Simulation summary

Compound	Space group	Theory	Result
tetragonal Nb5GaB2	I4/mcm	r²SCAN	plasma energy ħω_p 2.65 eV; √⟨v_F²⟩ 2.85 ×10⁵ m/s; ρλ 21.4 ×10⁻¹⁶ Ω m²; lowest Drude plasma frequency 2.26 eV; highest plasma frequency ωp in any direction 2.82 eV; ρ0λ along the best axis 19.4 ×10⁻¹⁶ Ω m²
MgNiIn5	P4/mmm	r²SCAN	plasma energy ħω_p 6.94 eV; √⟨v_F²⟩ 9.51 ×10⁵ m/s; ρλ 10.4 ×10⁻¹⁶ Ω m²; lowest Drude plasma frequency 6.83 eV; highest plasma frequency ωp in any direction 6.99 eV; ρ0λ along the best axis 10.2 ×10⁻¹⁶ Ω m²
orthorhombic MgZnAl	Imma	r²SCAN	plasma energy ħω_p 7.58 eV; √⟨v_F²⟩ 10.5 ×10⁵ m/s; ρλ 9.49 ×10⁻¹⁶ Ω m²; lowest Drude plasma frequency 7.00 eV; highest plasma frequency ωp in any direction 8.49 eV; ρ0λ along the best axis 7.91 ×10⁻¹⁶ Ω m²
hexagonal TiVCP	P-6m2	r²SCAN	plasma energy ħω_p 2.18 eV; √⟨v_F²⟩ 2.44 ×10⁵ m/s; ρλ 30.5 ×10⁻¹⁶ Ω m²; lowest Drude plasma frequency 2.17 eV; highest plasma frequency ωp in any direction 2.18 eV; ρ0λ along the best axis 28.6 ×10⁻¹⁶ Ω m²
rhombohedral Sc4NiPd2Zn	R-3m	r²SCAN	plasma energy ħω_p 5.09 eV; √⟨v_F²⟩ 4.84 ×10⁵ m/s; ρλ 9.71 ×10⁻¹⁶ Ω m²; lowest Drude plasma frequency 4.90 eV; highest plasma frequency ωp in any direction 5.18 eV; ρ0λ along the best axis 9.33 ×10⁻¹⁶ Ω m²
tetragonal Ti2NbCu2Zn5	P4/mbm	r²SCAN	plasma energy ħω_p 2.16 eV; √⟨v_F²⟩ 2.39 ×10⁵ m/s; ρλ 26.6 ×10⁻¹⁶ Ω m²; lowest Drude plasma frequency 2.05 eV; highest plasma frequency ωp in any direction 2.21 eV; ρ0λ along the best axis 26.0 ×10⁻¹⁶ Ω m²
orthorhombic BaMgBi3	Pbcm	r2SCAN+rVV10	plasma energy ħω_p 3.86 eV; √⟨v_F²⟩ 7.01 ×10⁵ m/s; ρλ 32.1 ×10⁻¹⁶ Ω m²; lowest Drude plasma frequency 0.53 eV; highest plasma frequency ωp in any direction 4.97 eV; ρ0λ along the best axis 17.9 ×10⁻¹⁶ Ω m²
Hf3Rh2Au3	P-62m	r²SCAN	plasma energy ħω_p 3.38 eV; √⟨v_F²⟩ 3.80 ×10⁵ m/s; ρλ 17.6 ×10⁻¹⁶ Ω m²; lowest Drude plasma frequency 3.06 eV; highest plasma frequency ωp in any direction 3.94 eV; ρ0λ along the best axis 13.9 ×10⁻¹⁶ Ω m²
YCrB4-type YbAlB4	-	r²SCAN	plasma energy ħω_p 3.01 eV; √⟨v_F²⟩ 3.37 ×10⁵ m/s; ρλ 21.1 ×10⁻¹⁶ Ω m²; lowest Drude plasma frequency 2.13 eV; highest plasma frequency ωp in any direction 4.25 eV; ρ0λ along the best axis 11.5 ×10⁻¹⁶ Ω m²
VPt6Ag	P4/mmm	r²SCAN	plasma energy ħω_p 4.40 eV; √⟨v_F²⟩ 3.24 ×10⁵ m/s; ρλ 9.15 ×10⁻¹⁶ Ω m²; lowest Drude plasma frequency 3.38 eV; highest plasma frequency ωp in any direction 4.83 eV; ρ0λ along the best axis 7.70 ×10⁻¹⁶ Ω m²
hexagonal Hf3GeN2	P6_3/mmc	r²SCAN	plasma energy ħω_p 4.50 eV; √⟨v_F²⟩ 6.14 ×10⁵ m/s; ρλ 15.6 ×10⁻¹⁶ Ω m²; lowest Drude plasma frequency 4.44 eV; highest plasma frequency ωp in any direction 4.53 eV; ρ0λ along the best axis 15.2 ×10⁻¹⁶ Ω m²
monoclinic Sc8FeAg2	C2/m	r²SCAN	plasma energy ħω_p 0.91 eV; √⟨v_F²⟩ 1.37 ×10⁵ m/s; ρλ 88.3 ×10⁻¹⁶ Ω m²; lowest Drude plasma frequency 0.82 eV; highest plasma frequency ωp in any direction 0.99 eV; ρ0λ along the best axis 78.1 ×10⁻¹⁶ Ω m²
tetragonal Ba2AgAu4In3	P-4m2	r²SCAN	plasma energy ħω_p 4.40 eV; √⟨v_F²⟩ 6.31 ×10⁵ m/s; ρλ 17.0 ×10⁻¹⁶ Ω m²; lowest Drude plasma frequency 3.68 eV; highest plasma frequency ωp in any direction 4.72 eV; ρ0λ along the best axis 14.2 ×10⁻¹⁶ Ω m²
SrPdAuSn2	P4/nmm	r²SCAN	plasma energy ħω_p 5.23 eV; √⟨v_F²⟩ 7.73 ×10⁵ m/s; ρλ 14.3 ×10⁻¹⁶ Ω m²; lowest Drude plasma frequency 4.14 eV; highest plasma frequency ωp in any direction 5.70 eV; ρ0λ along the best axis 12.0 ×10⁻¹⁶ Ω m²
tetragonal Ag4Zn2Sn	I4/mmm	r²SCAN	plasma energy ħω_p 6.82 eV; √⟨v_F²⟩ 10.4 ×10⁵ m/s; ρλ 11.6 ×10⁻¹⁶ Ω m²; lowest Drude plasma frequency 6.80 eV; highest plasma frequency ωp in any direction 6.86 eV; ρ0λ along the best axis 11.3 ×10⁻¹⁶ Ω m²
monoclinic Ca2PdSb2	C2/m	r2SCAN+rVV10	plasma energy ħω_p 3.00 eV; √⟨v_F²⟩ 4.21 ×10⁵ m/s; ρλ 26.3 ×10⁻¹⁶ Ω m²; lowest Drude plasma frequency 2.04 eV; highest plasma frequency ωp in any direction 4.04 eV; ρ0λ along the best axis 15.3 ×10⁻¹⁶ Ω m²
cubic InGa2Sn3	Pn-3m	r²SCAN	plasma energy ħω_p 7.22 eV; √⟨v_F²⟩ 10.3 ×10⁵ m/s; ρλ 10.5 ×10⁻¹⁶ Ω m²
orthorhombic Sr3Pd2Ga	Pnma	r²SCAN	plasma energy ħω_p 2.23 eV; √⟨v_F²⟩ 2.87 ×10⁵ m/s; ρλ 32.4 ×10⁻¹⁶ Ω m²; lowest Drude plasma frequency 1.66 eV; highest plasma frequency ωp in any direction 3.00 eV; ρ0λ along the best axis 21.9 ×10⁻¹⁶ Ω m²
hexagonal La3Mg3PtIn2	P-62m	r²SCAN	plasma energy ħω_p 2.48 eV; √⟨v_F²⟩ 2.52 ×10⁵ m/s; ρλ 23.8 ×10⁻¹⁶ Ω m²; lowest Drude plasma frequency 2.47 eV; highest plasma frequency ωp in any direction 2.49 eV; ρ0λ along the best axis 23.2 ×10⁻¹⁶ Ω m²
tetragonal CeMnSi	P4/nmm	r²SCAN	plasma energy ħω_p 1.45 eV; √⟨v_F²⟩ 2.34 ×10⁵ m/s; ρλ 57.9 ×10⁻¹⁶ Ω m²; lowest Drude plasma frequency 1.09 eV; highest plasma frequency ωp in any direction 1.60 eV; ρ0λ along the best axis 48.4 ×10⁻¹⁶ Ω m²
tetragonal Pt5SnGe	P4/mmm	r²SCAN	plasma energy ħω_p 2.71 eV; √⟨v_F²⟩ 6.06 ×10⁵ m/s; ρλ 43.7 ×10⁻¹⁶ Ω m²; lowest Drude plasma frequency 2.64 eV; highest plasma frequency ωp in any direction 2.84 eV; ρ0λ along the best axis 42.8 ×10⁻¹⁶ Ω m²
tetragonal Fe3Ni4	I4/mmm	r²SCAN	plasma energy ħω_p 5.91 eV; √⟨v_F²⟩ 4.59 ×10⁵ m/s; ρλ 9.59 ×10⁻¹⁶ Ω m²; lowest Drude plasma frequency 5.90 eV; highest plasma frequency ωp in any direction 5.93 eV; ρ0λ along the best axis 8.56 ×10⁻¹⁶ Ω m²
rhombohedral Ag3Au2Zn8	R-3m	r²SCAN	plasma energy ħω_p 5.87 eV; √⟨v_F²⟩ 9.60 ×10⁵ m/s; ρλ 14.6 ×10⁻¹⁶ Ω m²; lowest Drude plasma frequency 5.70 eV; highest plasma frequency ωp in any direction 6.20 eV; ρ0λ along the best axis 13.7 ×10⁻¹⁶ Ω m²
rhombohedral LiV2O4	R-3m	r2SCAN+U	plasma energy ħω_p 0.55 eV; √⟨v_F²⟩ 1.61 ×10⁵ m/s; ρλ 272 ×10⁻¹⁶ Ω m²; lowest Drude plasma frequency 0.53 eV; highest plasma frequency ωp in any direction 0.60 eV; ρ0λ along the best axis 237 ×10⁻¹⁶ Ω m²